DFT results

ZrTaV<sub>4</sub> (F-43m), m/n superlattice, m = 1, n = 1 by hybrid DFT (HSE06) → formation energy per atom 0.0 eV per atom
SrAuZn (Pnma) by SevenNet-l3i5 (machine-learned potential) → formation energy per atom -0.6 eV per atom
KBaP (F-43m) by RPA@r2SCAN → formation energy per atom -0.8 eV per atom
YZrCo<sub>2</sub>Al (Imm2) by DFT-PBEsol → formation energy per atom -0.4 eV per atom
CoPdMn<sub>2</sub> (R-3m) by DFT-PBEsol → formation energy per atom 0.2 eV per atom
BaCaHg<sub>2</sub>Ge<sub>2</sub> (P-3m1), m/n superlattice, m = 1, n = 1 by DFT (r2SCAN) → formation energy per atom -0.6 eV per atom
ScInAl<sub>2</sub>Sb<sub>4</sub> (P3m1), m/n superlattice, m = 2, n = 2 by SevenNet-0 (machine-learned potential) → formation energy per atom -0.2 eV per atom
Zr<sub>8</sub>FeNiCo<sub>2</sub> (P42<sub>1</sub>2), m/n superlattice, m = 2, n = 2 by DFT-PBEsol → formation energy per atom -0.3 eV per atom
YAgO<sub>2</sub> (P6<sub>3</sub>/mmc) by MACE-MPA-0 (machine-learned potential) → formation energy per atom -2.4 eV per atom
Rh10SnPb (Cmmm), 1 + 1 superlattice by PET-OMat-S (machine-learned potential) → formation energy per atom 0.0 eV per atom
TaNbRu2Co2Al2 (P-4m2), 1 + 1 superlattice by DFT-PBEsol → formation energy per atom -0.5 eV per atom
MgNbFe2 (Fm-3m) by RPA@PBEsol (remark: doubtful: it includes the strain energy of another functional's geometry) → formation energy per atom 0.1 eV per atom
YbNiPtAs<sub>2</sub> (P4/mmm), m/n superlattice, m = 2, n = 2 by DFT-PBEsol → formation energy per atom -0.7 eV per atom
Re<sub>2</sub>S<sub>2</sub>TeSe (P-4m2), m/n superlattice, m = 2, n = 2 by hybrid DFT (HSE06) (remark: doubtful: it includes the strain energy of another functional's geometry) → formation energy per atom -0.5 eV per atom
tetragonal yttrium dicarbide (I4/mmm) by DFT-PBEsol → formation energy per atom -0.2 eV per atom [measured: formation enthalpy -26 kcal/mol (298.15 K)]
Ta<sub>5</sub>V<sub>5</sub>Ru<sub>2</sub> (Pmma), m/n superlattice, m = 2, n = 2 by DFT (r2SCAN) → formation energy per atom -0.2 eV per atom
MoNi<sub>3</sub>Cu<sub>4</sub> (P-4m2) by MS1 (remark: doubtful: it includes the strain energy of another functional's geometry) → formation energy per atom 0.2 eV per atom
ordered Zr<sub>0.5</sub>Ti<sub>0.5</sub>Al<sub>3</sub> (I4mm), m/n superlattice, m = 1, n = 1 by r2SCAN+rVV10 → formation energy per atom -0.5 eV per atom
Sc<sub>2</sub>Hf<sub>4</sub>AsP (Amm2), m/n superlattice, m = 1, n = 1 by DFT-PBEsol → formation energy per atom -0.7 eV per atom
Ni<sub>2</sub>SnTe<sub>2</sub>, 2D sheet by r2SCAN+D3(BJ) → formation energy per atom -0.2 eV per atom
Hg5ZnSe2Te4 (P3m1) by DFT-PBEsol → formation energy per atom -0.2 eV per atom
Mn<sub>4</sub>Fe<sub>2</sub>AlGa (Pmmm), m/n superlattice, m = 1, n = 1 by PET-OMat-S (machine-learned potential) → formation energy per atom -0.1 eV per atom
Ta<sub>4</sub>WRu (P4/mmm) by DFT-PBEsol → formation energy per atom -0.2 eV per atom
LaTaFeSn<sub>2</sub> (Cmme), m/n superlattice, m = 1, n = 1 by DFT (r2SCAN) → formation energy per atom -0.2 eV per atom
MoNi3 (P4/mmm) by RPA@r2SCAN (remark: doubtful: it includes the strain energy of another functional's geometry) → formation energy per atom 0.1 eV per atom
SrHgBi (P63mc) by DFT (r2SCAN) (remark: doubtful) → formation energy per atom -0.6 eV per atom
ordered Hf<sub>0.5</sub>Ti<sub>0.5</sub>Cr<sub>2</sub> (F-43m), m/n superlattice, m = 1, n = 1 by hybrid DFT (HSE06) → formation energy per atom 0.7 eV per atom
HfBiSb (P4/nmm), 1 + 1 superlattice by MS-B86bl → formation energy per atom -0.2 eV per atom
delafossite AgScO2 (R-3m) by DFT (LDA) (remark: doubtful: it includes the strain energy of another functional's geometry) → formation energy per atom -2.5 eV per atom
MgIrRuCoC (Pmmm), m/n superlattice, m = 3, n = 3 by DFT (r2SCAN) → formation energy per atom 0.0 eV per atom
Cd<sub>2</sub>HgSe<sub>2</sub>Te (Imm2) by MS2 (remark: doubtful: it includes the strain energy of another functional's geometry) → formation energy per atom -0.4 eV per atom
Zr<sub>2</sub>V<sub>2</sub>GeSi (P4mm) by SevenNet-0 (machine-learned potential) → formation energy per atom -0.7 eV per atom